Simulation summary

MgCaO2 (R-3m, rhombohedral), -2% (11-20) biaxial strain by rigid-ion Morse (force field) -> energy relative to the unstrained cell 6.931 meV/atom, mean in-plane stress, positive in tension -4.907 GPa
FeCo3 (Cmmm, orthorhombic), [001] axis strained uniaxially by +2.25% by EAM (force field) -> energy relative to the unstrained cell 1.613 meV/atom, uniaxial stress, positive in tension 1.810 GPa
HfO2 (P42/nmc, tetragonal), +1% (110) biaxial strain by CHGNet 0.3.0+D3(BJ) (machine-learned potential) -> energy relative to the unstrained cell 2.471 meV/atom, mean in-plane stress, positive in tension 3.670 GPa
ordered Ga1.5Al0.5O3 (Cm, monoclinic), [001] axis strained uniaxially by +2% by GFN1-xTB (tight binding) -> energy relative to the unstrained cell 2.348 meV/atom, uniaxial stress, positive in tension 3.367 GPa
sphalerite ZnTe, +1.6% (001) biaxial strain by PBEsol -> energy relative to the unstrained cell 2.701 meV/atom, mean in-plane stress, positive in tension 1.007 GPa
ordered Hf0.5Zr0.25Ti0.25O2 (Pm, monoclinic), +3% (001) biaxial strain, out-of-plane dimension fixed by PBEsol (remark: doubtful) -> energy relative to the unstrained cell 18.97 meV/atom
CuAlTe2, sheet, +1.5% in-plane uniaxial strain perpendicular to the shortest lattice vector by PET-MAD-S 1.6 (machine-learned potential) -> energy relative to the unstrained cell 1.212 meV/atom, uniaxial stress, positive in tension 0.677 N/m
ordered Ge0.5Si0.5O2 (Cmmm, orthorhombic), [100] axis strained uniaxially by -2.4% by PBE -> energy relative to the unstrained cell 7.878 meV/atom, uniaxial stress, positive in tension -11.70 GPa
Mn2IrCoGe2 (P-6m2, hexagonal), +2% (0001) biaxial strain by r2SCAN (remark: doubtful) -> energy relative to the unstrained cell 13.02 meV/atom, mean in-plane stress, positive in tension 7.210 GPa
Ta3AlC2 (P63/mmc), +2% biaxial strain in the (0001) plane by PET-OMAD-S (machine-learned potential) -> energy relative to the unstrained cell 9.584 meV/atom, mean in-plane stress, positive in tension 5.579 GPa
Pb3ZrTi2O9 (Cmm2), +1.2% uniaxial strain along [010] by MACE-MPA-0 (machine-learned potential) -> energy relative to the unstrained cell 0.862 meV/atom, uniaxial stress, positive in tension 1.291 GPa
ordered RuGe0.5Si0.5 (P21, monoclinic), [010] axis strained uniaxially by -1.5% by r2SCAN -> energy relative to the unstrained cell 1.813 meV/atom, uniaxial stress, positive in tension -2.897 GPa
ordered Hg0.5Zn0.5Se0.5Te0.5 (R3m, rhombohedral), [11-20] axis strained uniaxially by +2% by LDA -> energy relative to the unstrained cell 1.779 meV/atom, uniaxial stress, positive in tension 1.086 GPa
ordered Zr0.6Ti0.4N (C2/m, monoclinic), strained +6.75% in shear between [001] and [010] by MACE-MPA-0 (machine-learned potential) -> energy relative to the unstrained cell 22.49 meV/atom, shear stress 9.628 GPa
hexagonal LaCl3 (P63/m, hexagonal), -2.4% (0001) biaxial strain, out-of-plane dimension fixed by PBE -> energy relative to the unstrained cell 7.313 meV/atom, mean in-plane stress, positive in tension -1.692 GPa
NiGe2 (Cmce, orthorhombic), -2% (001) biaxial strain by PBEsol (remark: doubtful) -> energy relative to the unstrained cell 9.476 meV/atom
anatase TiO2, [001] axis strained uniaxially by -1% by rigid-ion Morse (force field) -> energy relative to the unstrained cell 0.488 meV/atom, uniaxial stress, positive in tension -1.380 GPa
CaRh2O4 (Fd-3m, cubic), strained +1.5% in shear between [001] and [110] by PBE -> energy relative to the unstrained cell 0.514 meV/atom, shear stress 0.894 GPa
ordered Mg0.5Zn0.5S0.5Se0.25Te0.25 (P1, triclinic), -3% (001) biaxial strain, out-of-plane dimension fixed by PET-OMat-S (machine-learned potential) -> energy relative to the unstrained cell 16.87 meV/atom, mean in-plane stress, positive in tension -3.815 GPa
SiO2 (Ama2, orthorhombic), +2% (100) biaxial strain by Vashishta (force field) -> energy relative to the unstrained cell 2.175 meV/atom, mean in-plane stress, positive in tension 1.161 GPa
thenardite-type Ag2SO4, -3% (100) biaxial strain by PET-OMAD-S+D3(BJ) (machine-learned potential) -> energy relative to the unstrained cell 6.690 meV/atom, mean in-plane stress, positive in tension -2.578 GPa
ordered Hf0.25Ti0.75O2 (P-4m2, tetragonal), +1% (100) biaxial strain, out-of-plane dimension fixed by SevenNet-0+D3(BJ) (machine-learned potential) -> energy relative to the unstrained cell 2.958 meV/atom, mean in-plane stress, positive in tension 3.792 GPa
BiSb3Te6, sheet, +0.5% biaxial strain in its plane by PET-OMat-S (machine-learned potential) -> energy relative to the unstrained cell 0.337 meV/atom, mean in-plane stress, positive in tension 0.321 N/m
Al3GaO6 (Cm), +3% biaxial strain in the (010) plane by PET-OMAD-S (machine-learned potential) -> energy relative to the unstrained cell 21.51 meV/atom, mean in-plane stress, positive in tension 11.18 GPa
ZnSiO3 (Imm2), +2% biaxial strain in the (010) plane by rigid-ion Morse (force field) -> energy relative to the unstrained cell 8.534 meV/atom, mean in-plane stress, positive in tension 7.184 GPa
FeMg3S8 (R-3), -1.5% biaxial strain in the (11-20) plane by PET-OMat-S (machine-learned potential) -> energy relative to the unstrained cell 3.750 meV/atom, mean in-plane stress, positive in tension -2.352 GPa
Cr2As (P4/nmm), -2% biaxial strain in the (001) plane by PET-OMat-S (machine-learned potential) -> energy relative to the unstrained cell 9.553 meV/atom, mean in-plane stress, positive in tension -6.369 GPa
Pt6Au5Zn (P-6m2), +1.6% biaxial strain in the (10-10) plane, other dimensions held by PET-MAD-S 1.6 (machine-learned potential) -> energy relative to the unstrained cell 9.039 meV/atom, mean in-plane stress, positive in tension 5.378 GPa
ordered W0.5Mo0.5S2, sheet, +0.5% equibiaxial in-plane strain by MACE-MPA-0+D3(BJ) (machine-learned potential) -> energy relative to the unstrained cell 0.881 meV/atom, mean in-plane stress, positive in tension 0.964 N/m
Ti4CN3 (C2/m, monoclinic), -2% (010) biaxial strain by GFN1-xTB (tight binding) -> energy relative to the unstrained cell 9.858 meV/atom, mean in-plane stress, positive in tension -8.808 GPa
hexagonal diamond Si (P63/mmc), +3.6% biaxial strain in the (0001) plane by r2SCAN -> energy relative to the unstrained cell 36.62 meV/atom, mean in-plane stress, positive in tension 7.590 GPa
ZnGeN2 (P3m1), +0.75% biaxial strain in the (0001) plane by LAK -> energy relative to the unstrained cell 1.446 meV/atom, mean in-plane stress, positive in tension 2.788 GPa